Task: estimate the r2SCAN molecular dynamics result for the recoil ejection of Si from the surface of Si0.5Ge0.5(100)-(2×1), with one H on each dimer atom, then modified (H replaced by F: 6.5 per nm²) (kick along the outward normal to the Si atom and not to its ligands, which has 3 Si-F and 1 Si-Ge bonds to the surface or its ligands and lies 0.98 Å below the highest atom, 1.22 nm² cell at 0 K, one trajectory after a recoil of 5.487 eV).
Answer: gain in potential energy (at 29.43 fs) 4.17 eV and gain in potential energy (at 58.85 fs) 3.82 eV